First-principles data

Formula, Symmetry, Case, Theory, Remark, Result, experiment
tetragonal intermetallic CoPt2NiAl4, #107, (001) in-plane biaxial strain of +1%, PBEsol, -, average DOS within approximately ±0.2 eV of the Fermi level 0.429 states/eV per atom; spin polarization near the Fermi level 2.90 %; largest local spin magnetic moment μ_spin 0.638 μ_B; E_strain 0.957 meV per atom; average in-plane stress (σxx + σyy)/2 (tensile > 0) 1.109 GPa, -
monoclinic ordered Hf0.5Ti0.5Si, #11, -, PBE+SOC, -, calculated bandgap 0.00 eV, -
tetragonal ordered Hf0.5Zr0.5O2, #119, applied [110]–[001] shear of +3%, r2SCAN, -, εs 13.9, "Hf0.5Zr0.5O2 (alloy, Pca21): static permittivity = 33.66 (at 100 kHz, 12 nm ALD ferroelectric film between TiN electrodes, annealed at 500 °C, from butterfly-shaped voltage sweep, capacitance-voltage)"
NaMnAs, P4/nmm, +2.4% biaxial strain in the (110) plane, PBE, -, magnetic moment 0.00 Bohr magnetons per atom, -
monoclinic NaHZr2O5, #8, at the lattice parameters of NaHTi2O5, r2SCAN+D3(BJ), -, mean nearest-neighbour (NN) spacing 1.742 angstrom; average nearest-neighbor distance at the 4-coordinate Zr site 1.961 angstrom, -
hexagonal AlBN2, #189, -, SevenNet-0 (machine-learned potential), doubtful: it includes the strain energy of another functional's geometry, formation enthalpy -0.95 eV atom⁻¹, -
rhombohedral bismuth iron aluminum oxide Bi2FeAlO6, #146, -, vdW-DF-C09, -, largest local spin magnetic moment μ_spin 3.917 μ_B, -
rhombohedral Hg2AsI, #160, (0001) in-plane biaxial strain of -0.8%, PET-MAD-S 1.6 (machine-learned potential), -, cell volume per atom 33.9 Å3/atom, -
rhombohedral europium zirconium tin oxide Eu5ZrSn4O15, #166, -, PBE+U, -, cell volume per atom 14.0 Å3/atom, -
orthorhombic In2AlPAs2, #44, -, PBEsol+D3(BJ), -, formation enthalpy -0.23 eV atom⁻¹, -
CuPt-ordered GaP0.5As0.5, #160, -, PET-OMat-S+D3(BJ) (machine-learned potential), -, Hill-averaged shear modulus GH 44.00 GPa; Young's modulus (Voigt–Reuss–Hill average) 110.3 GPa; elastic tensor component C11 141.6 GPa; elastic tensor component C12 46.00 GPa; elastic tensor component C13 36.27 GPa; elastic tensor component C33 151.2 GPa, -
trigonal manganese zinc sulfide MnZn4S5, #156, (11-20) in-plane biaxial strain of -2.4%, PBE, doubtful: the gap is so narrow that the bands may be inverted, hole conductivity effective mass (directional harmonic mean) 0.676 mₑ, -
hexagonal yttrium indium gallium sulfide Y2InGaS6, #187, -, r2SCAN, -, cell parameter a 4.226 angstrom; length of lattice vector c 15.35 angstrom; ρ_calc 3.881 g/cc; mean nearest-neighbour (NN) spacing 2.531 angstrom; shortest S–neighbor distance in the first coordination shell 2.394 angstrom; d_max from S to its first coordination shell 2.786 angstrom, -
tetragonal lead niobium tin oxide Pb2NbSnO6, #123, -, r2SCAN+rVV10, -, average DOS within approximately ±0.2 eV of the Fermi level 0.374 states/eV per atom, -
LiNbO2, P63/mmc, +2% biaxial strain in the (11-20) plane, GW (G0W0@PBE), -, calculated bandgap 2.25 eV, -
high-temperature tetragonal NbPO5, -, -, PBEsol, -, formation enthalpy -2.59 eV atom⁻¹, -